Calculated properties

Calculations on zinc blende AlN with B on 8.33% of the cation sites and Lu on 8.33% of the cation sites (stress-free, one quasi-random Al40B4Lu4N48 cell) with HSE06 on r²SCAN+rVV10 geometries (remark: this method missed its lab check) yield a calculated band gap (counting any defect levels) of 4.1 eV.
Calculations on N on O's site next to Si on Hf's site in monoclinic HfO2 (space group P21/c) (charge +3, on the O site with 3 Hf at 2.04 to 2.14 Å, atom: Si with 4 O at 1.71 to 1.80 Å and 1 N at 1.82 Å, part of the defect) with DFT-r2SCAN yield a Bader charge of Si (ground state) of 3.16 e.
Calculations on the electron-induced heterolytic cleavage RhI(CO)<sub>3</sub> → Rh(CO)<sub>3</sub>⁺ + I⁻ in the gas phase with r²SCAN-D4//ωB97X-D3(BJ) (remark: not checked against measurements) yield a thermochemical threshold energy at 0 K of 7.42 eV.
Calculations on NH<sub>2</sub> on Ru(0001) with preadsorbed ethylbenzene (1.3 molecules/nm²) (1.59 nm² cell, PhEt: ethylbenzene) with r²SCAN+rVV10//rev-vdW-DF2 (remark: the same calculation in rev-vdW-DF2 missed its lab check on clean surfaces) yield a formation energy (against NH3(g) and H2(g)) of -0.62 eV.
With RPBE//r²SCAN+rVV10, we obtain for the reaction SiH2(g) + Cl* → SiH2Cl* (insertion in a surface bond) at a surface Ge atom next to Ge on Si(001)-(2×1)-Cl surface (slab model with a 2.36 nm² lateral cell) (remark: not checked against measurements; a structure isn't fully relaxed) an adsorption energy before reaction (negative if bound) of -1.02 eV and a reaction energy (from the separated reactants to the product) of -2.63 eV.
With HSE06-D3//r²SCAN+rVV10, we obtain for AlMe3 adsorbed on α-cristobalite SiO2(101) with 2.4 OSiMe3 and 2.4 OH per nm² (adsorbed without dissociation, 0.61/nm²) (remark: not checked against measurements; distant slab atoms move, so it may depend on the cell's size; one of several forms of this termination; counts from the monomer, though the vapour can be largely dimers) an adsorption energy (negative if bound) of -0.97 eV.
Calculations on an O vacancy near the interface of amorphous Al2O3 on amorphous InGaZnO4 (5.1 Å into the amorphous Al2O3 from interface 2) with DFT-r2SCAN (remark: one site in one model; one charge is only metastable; the same calculation in HSE06 missed its lab check) yield a transition level above valence band of amorphous InGaZnO4 (+1/0) of 2.29 eV.
With LAK on r²SCAN geometries, we obtain for an In atom (neighbours O at 2.06, 2.09, 2.28, 2.37 and 2.39 Å; H at 1.91 Å; nearest metal Zn at 3.15 Å; 1.91 Å from the defect) at an O vacancy holding one H (charge +1; as H on metal; the missing O was bonded to 2 In and 1 Zn; nearest metals In at 2.1 Å, In at 2.1 Å, Zn at 2.7 Å, Zn at 3.6 Å and Zn at 3.6 Å) in low-density amorphous InGaZnO<sub>4</sub> (5.53 g/cm³) (remark: such values missed their lab check, which had only other elements; a learned potential made the glass; the sign means little, as η is near 1) a quadrupole coupling C_Q of ¹¹⁵In of -237 MHz and a field-gradient asymmetry η of 0.98.
Calculations on interstitial H in non-crystalline In<sub>2</sub>O<sub>3</sub> (structure 4, 180 atoms per cell) with HSE06 + transition-state theory with r²SCAN prefactors (remark: a learned potential made the glass; the activation energy is too high, to judge by measurements) yield a log10 of the defect's diffusivity in cm²/s (charge +1, at 100 °C) of -18.6, a log10 of the defect's diffusivity in cm²/s (charge +1, at 200 °C) of -14.9, a log10 of the defect's diffusivity in cm²/s (charge +1, at 300 °C) of -12.5 and a log10 of the defect's diffusivity in cm²/s (charge +1, at 400 °C) of -10.8.
With scalar-relativistic r²SCAN, we obtain for an isolated pair of neutral I and Hf atoms (lowest electronic state found, spin-unrestricted) a net number of unpaired spins (1.8 Å apart) of 1, a net number of unpaired spins (2 Å apart) of 1, a net number of unpaired spins (2.2 Å apart) of 1 and a net number of unpaired spins (2.4 Å apart) of 1.
Calculations on Si on B's site next to interstitial H in BN (space group F-43m) (in its lowest form at each charge) with DFT-HSE06 (remark: the pair may not be bound; not checked against measurements) yield a change in formation energy at a hydrostatic volume change of -1.5% (charge +2, Fermi level at the valence band top) of 440 meV, a change in formation energy at a hydrostatic volume change of +1.5% (charge +2, Fermi level at the valence band top) of -431 meV, a change in formation energy at -2% biaxial strain in the (001) plane in the most favourable orientation (charge +2, Fermi level at the valence band top) of 1056 meV, a change in formation energy at +2% biaxial strain in the (001) plane in the most favourable orientation (charge +2, Fermi level at the valence band top) of -583 meV, a change in formation energy at -1% strain under uniaxial stress along [110] in the most favourable orientation (charge +2, Fermi level at the valence band top) of 271 meV and a change in formation energy at +1% strain under uniaxial stress along [110] in the most favourable orientation (charge +2, Fermi level at the valence band top) of -222 meV.
Calculations on gaseous SiEt⁻ (triplet, anion of: ethylsilicon) with B2GP-PLYP-D3(BJ)//ωB97X-D3(BJ) (remark: the singlet is spin-contaminated, so the true gap is probably about twice this) yield an electronic energy of the singlet relative to the triplet of 0.21 eV.
Calculations on the reaction CH3CH* → CH3C* + H* on Ru/Si-terminated CsCl-type RuSi(110) with rev-vdW-DF2 (remark: not checked against measurements) yield a reaction energy (each species adsorbed separately) of -0.16 eV.
Calculations on the sixth transition state in the aqueous cleavage of the Si-N bond of Si(NH2)2F-NHSiH3 (a cluster model of silicon nitride) by H3PO4 (1 further explicit water, etchant at 1 mol/L, associative path; at this point: Si-N breaks) with B3LYP-D4/C-PCM yield a Si-N distance (bond to the leaving group) of 3.070 Å and a magnitude of the imaginary frequency of 61 cm-1.
Calculations on the first intermediate in the aqueous cleavage of the Si-N bond of SiF3-N(SiH3)2 (a cluster model of silicon nitride) by water (helped by NH4⁺) (3 further explicit waters, etchant at 1 mol/L, associative path; at this point: adduct) with ωB97M-V/SMD//B3LYP-D4 yield a Si-N Wiberg bond order (bond to the leaving group) of 0.74, an intrinsic atomic orbital charge on the central Si of 1.98 e, an intrinsic atomic orbital charge on the leaving N of -1.33 e and a Si-O Wiberg bond order (new bond) of 0.56.
With r²SCAN+rVV10, we obtain for the reaction Mo(NtBu)2(NMe2)2 → Mo(NtBu)2(NMe2)* + NMe2* (Mo(NtBu)2(NMe2)2 = bis(tert-butylimido)bis(dimethylamido)molybdenum) at a full inhibitor layer of (dimethylamino)trimethylsilane (bound by SiMe3(NMe2) → SiC5H14N* + ½ H2; 2.0 per nm²) on clean molybdenum (110) surface (1.54 nm² of surface per supercell) (remark: the inhibitors move aside, over an unknown barrier) a reacting Mo-N distance at the transition state (shorter of two) of 2.25 Å and a reacting Mo-N distance at the transition state (longer of two) of 2.84 Å.
Calculations on CaF2 (space group Fm-3m) (fluorite-type structure, in shear on (111) along [11-2], other stresses relaxed) with DFT-r2SCAN (remark: past the first instability in r2SCAN) yield a strain normal to the plane (at 17.5% shear strain) of 0.7 %, a strain normal to the plane (at 21% shear strain) of 1.0 %, a strain normal to the plane (at 24.5% shear strain) of 0.9 %, a strain normal to the plane (at 25.4% shear strain) of 0.7 %, a strain normal to the plane (at 26.2% shear strain) of 0.7 % and a strain normal to the plane (at 27.1% shear strain) of 0.6 %.
With BEEF-vdW on rev-vdW-DF2 geometries, we obtain for an ordered monolayer of the sulfonic acid C18H38O3S (R-SO3H → RSO3* + H*, R = octadecyl, H* on a surface anion) on bare anatase TiO2(101) (3.45 molecules per nm², 2 per cell) (remark: not checked against measurements) a reaction energy per molecule (from the uncoated surface and the gas, negative if favourable) of -2.51 eV.
With DFT-r2SCAN, we obtain for an isolated [111] nanowire with a diameter of 0.43 nm, made of Rh (space group Fm-3m) (7 atoms per unit cell, T = 300 K, transport along the wire axis) (remark: not checked against measurements; magnetic here, unlike the bulk, perhaps spuriously; functionals differ widely on its moments) a ballistic conductance (Fermi level shifted by -0.2 eV) of 1.43 G₀, a ballistic conductance (Fermi level shifted by -0.1 eV) of 2.04 G₀, a ballistic conductance (Fermi level shifted by +0.1 eV) of 3.06 G₀ and a ballistic conductance (Fermi level shifted by +0.2 eV) of 2.57 G₀.
With DFT-HSE06, we obtain for interstitial Ag in wurtzite ZnO (space group P63mc) (remark: a lower state may be missing; this method missed its lab check) a highest stable charge of 1 e and a lowest stable charge of 0.00 e.
With ωB97M-V//ωB97X-D3(BJ), we obtain for the gas-phase dissociation ZrCl4(py)⁻ → ZrCl4⁻ + pyridine (py: pyridine) (remark: not checked against measurements) a dissociation energy at 0 K of 0.74 eV.
Calculations on the reaction C2H5* → H* + C2H4(g) (β-hydride elimination; the group's β H atom goes to the C atom that bore the alkyl) at two neighbouring top atoms (C-C2H5 and C-H) on 4H-SiC(000-1) that is otherwise covered with H (slab model with a 0.98 nm² lateral cell) with transition-state theory on r²SCAN+rVV10 (remark: not checked against measurements; a lower path may exist) yield a log10 of the rate constant of crossing the barrier in s⁻¹ (1100 °C) of 0.7, a log10 of the rate constant of crossing the barrier in s⁻¹ (1350 °C) of 2.9 and a log10 of the rate constant of crossing the barrier in s⁻¹ (1600 °C) of 4.6.
With DFT-r2SCAN, we obtain for the Ti-terminated rock-salt TiN(111)/fcc Al(111) interface (bottom layer first, strain at most 3%, close-packed rows parallel) (remark: an idealized interface) a net Bader charge per area of the lower TiN of 5.4 e/nm² and a net Bader charge per area of the upper Al of -5.4 e/nm².
With LAK, we obtain for Sc<sub>6</sub>Pb<sub>5</sub> (space group Ibam) (r²SCAN meta-GGA geometry, axes labelled b, a, c from longest to shortest) a product ρλ of resistivity and mean free path (constant mean free path, along a) of 39.7 ×10⁻¹⁶ Ω m², a product ρλ of resistivity and mean free path (constant mean free path, along b) of 43.2 ×10⁻¹⁶ Ω m², a product ρλ of resistivity and mean free path (constant mean free path, along c) of 43.5 ×10⁻¹⁶ Ω m² and a product ρλ of resistivity and mean free path (constant mean free path, from the conductivity's mean over directions) of 42.1 ×10⁻¹⁶ Ω m².